{"formula": "Mg2LaAu4Zn", "sg": "R-3m", "case": "(10-10) surface, slab thickness = 3.9 Å", "xc": "r2SCAN", "mean nearest-neighbour (NN) spacing [angstrom]": 2.706, "slab thickness d between the centres of the outermost atoms [angstrom]": 3.506, "shortest interatomic contact [angstrom]": 2.628}
{"formula": "CdSn4Te5", "sg": "I4/m", "case": "(100) surface, slab thickness = 19.7 Å", "xc": "optB86b-vdW", "remark": "doubtful: it includes the strain energy of another functional's geometry", "surface energy γ [J m-2]": 0.42}
{"formula": "Ni4Au2Sn7", "case": "film, in (001) orientation,, film thickness ~8 Å, plane indexed on the ordered lattice", "xc": "HSE06", "theoretical electronic band gap [eV]": 0.00}
{"formula": "NbOCl2Br", "sg": "C2", "case": "neutral oxygen-site vacancy, 30-atom cell, chemical potentials of the pure elements", "xc": "HSE06+D3(BJ)", "remark": "doubtful: it includes the strain energy of another functional's geometry", "formation energy [eV]": 4.75}
{"formula": "AgOF", "sg": "C2/m", "xc": "r2SCAN", "E_f [eV per atom]": -0.63}
{"formula": "Au2CuSn3", "sg": "C2/m", "case": "(100) surface, slab thickness = 19.5 Å", "xc": "HSE06", "density of states N(E) averaged over approximately EF ± 0.2 eV [states/eV per atom]": 0.322}
{"formula": "Hf2MoPtSi2", "sg": "Pmn2_1", "case": "(100) surface, slab thickness = 11.1 Å", "xc": "r2SCAN", "density of states N(E) averaged over approximately EF ± 0.2 eV [states/eV per atom]": 0.542}
{"formula": "Cd7STe6", "sg": "R3m", "case": "neutral tellurium-site vacancy (site 6 of 6), cell size N_atoms = 42", "xc": "HSE06", "mean outward relaxation of the nearest neighbours around the defect [angstrom]": -0.129, "maximum host-atom displacement Δr_max [angstrom]": 1.175}
{"formula": "YZrZn4", "sg": "F-43m", "case": "neutral yttrium-site vacancy, 24-atom cell, chemical potentials of the pure elements", "xc": "r2SCAN", "formation energy [eV]": 1.84}
{"formula": "YPt2In", "case": "film, in (010) orientation,, film thickness ~9 Å, plane indexed on the ordered lattice", "xc": "PBEsol", "density of states N(E) averaged over approximately EF ± 0.2 eV [states/eV per atom]": 0.456}
{"formula": "RbAuS2", "sg": "Cmcm", "case": "(100) surface, 14.2 Å film", "xc": "HSE06", "electron affinity (EA) [eV]": 3.46}
{"formula": "Nb2Ti3C5", "sg": "C2/m", "case": "neutral Nb-on-Ti antisite (site 1 of 2), 30-atom cell, from the pure elements", "xc": "r2SCAN+SOC", "remark": "doubtful: it includes the strain energy of another functional's geometry", "formation energy [eV]": 0.75}
{"formula": "Nb4VRu", "sg": "P4/mmm", "case": "platinum atom occupying a ruthenium lattice site, 1-in-4 replacement", "xc": "AM05", "density of states N(E) averaged over approximately EF ± 0.4 eV [states/eV per atom]": 0.978}
{"formula": "monoclinic BaIrO3", "sg": "C2/m", "case": "gold atom occupying an iridium lattice site (site 4 of 4), 1-in-6 replacement", "xc": "PBEsol", "density of states N(E) averaged over approximately EF ± 0.4 eV [states/eV per atom]": 0.501, "degree of spin polarisation around EF [%]": -5.03, "total spin magnetic moment of the cell [μB]": 1.72, "largest single-site spin moment (m_max) [μB]": 0.386}
{"formula": "beta-Ca3N2", "case": "(10-10) surface, slab thickness = 7.1 Å", "xc": "SCAN", "remark": "doubtful: it includes the strain energy of another functional's geometry", "surface energy γ [J m-2]": 0.95}
{"formula": "Hf3ZrMo2Ge4", "sg": "Amm2", "xc": "PET-OMat-S (machine-learned potential)", "S-wave velocity of the polycrystalline material [km s⁻¹]": 3.006, "Debye characteristic temperature from elastic data [K]": 381.1}
{"formula": "LaAuAs", "sg": "P3m1", "case": "(11-20) surface, slab thickness = 8.8 Å", "xc": "r2SCAN", "work function [eV]": 4.15}
{"formula": "AuAg3", "sg": "Cmcm", "case": "(001) surface, slab thickness = 7.1 Å", "xc": "EAM (force field)", "surface energy γ [J m-2]": 0.93}
{"formula": "USbTe", "sg": "P4/nmm", "case": "(100) surface, slab thickness = 10.6 Å", "xc": "PBEsol", "net magnetic moment μ [μ_B/atom]": 0.86}
{"formula": "Li2AgAsS4", "sg": "I-42m", "case": "(100) surface, 13.9 Å film", "xc": "GAM", "ionization potential [eV]": 5.95}
{"formula": "InGa3Al8As12", "sg": "Cm", "xc": "PET-OMAD-S (machine-learned potential)", "E_f [eV per atom]": -0.38}
{"formula": "SrIn6Ga2", "sg": "P4/mmm", "case": "thallium atom occupying a gallium lattice site, 1-in-8 replacement", "xc": "r2SCAN", "density of states N(E) averaged over approximately EF ± 0.4 eV [states/eV per atom]": 0.405}
{"formula": "Ti2Si", "sg": "P-62m", "case": "(10-10) surface, slab thickness = 5.9 Å", "xc": "r2SCAN", "mean nearest-neighbour (NN) spacing [angstrom]": 2.567, "slab thickness d between the centres of the outermost atoms [angstrom]": 4.351, "shortest interatomic contact [angstrom]": 2.510}
{"formula": "Sc10TaGe5", "sg": "Amm2", "case": "intermediate pair", "xc": "r2SCAN", "remark": "doubtful", "E_int of the pair (< 0 for attraction) [eV]": 0.077}
{"formula": "Ti8C3N2", "sg": "C2/m", "case": "(110) surface, slab thickness = 10.2 Å", "xc": "HSE06", "work function [eV]": 3.20}
{"formula": "NbPd4", "sg": "I4/m", "case": "neutral niobium-site vacancy, cell size N_atoms = 40", "xc": "vdW-DF2", "density of states N(E) averaged over approximately EF ± 0.4 eV [states/eV per atom]": 0.774}
{"formula": "Ga5NP3As", "sg": "R3m", "xc": "PET-OMAD-S+D3(BJ) (machine-learned potential)", "remark": "without LO-TO splitting", "highest-frequency Γ mode without LO–TO splitting [cm^-1]": 583}
{"formula": "MgPb5S2Se4", "sg": "P-1", "case": "neutral selenium on the lead site (next to 2 S and 4 Se), 36-atom cell, chemical potentials of the pure elements", "xc": "HSE06", "remark": "doubtful: it includes the strain energy of another functional's geometry", "formation energy [eV]": 2.22}
{"formula": "BaGa3Al", "sg": "I4mm", "case": "(100) surface, slab thickness = 11.4 Å", "xc": "PBEsol", "work function [eV]": 3.58}
{"formula": "LaPd4Sn2", "sg": "P4_2/mnm", "case": "(100) surface, slab thickness = 4.0 Å", "xc": "r2SCAN", "remark": "doubtful: it includes the strain energy of another functional's geometry", "surface energy γ [J m-2]": 1.32}
{"formula": "α-ThCl4", "case": "(101) surface, slab thickness = 11.5 Å", "xc": "HISS+SOC", "ionization potential [eV]": 9.76}
{"formula": "Ti4CrAlN2", "sg": "P-6m2", "case": "neutral Cr-on-Al antisite, 32-atom cell", "xc": "HSE12s", "largest single-site spin moment (m_max) [μB]": 3.851}